Compound	Symmetry	System	Functional	Remark	PL band width W(300 K) for hole capture by the -2 state [eV]
HfO₄Zr	P-1, no. 2	Fe(Zr), ordered phase of the alloy	DD-RSH-CAM	this method missed its lab check on levels	0.70